Calculated properties

cyclo[C(C)CCHC(CC)CHCH] adsorbed on Ru(0001) by rev-vdW-DF2 (remark: this method missed its lab check) -> reaction energy of formation from gaseous CH4 and gaseous H2 9.96 eV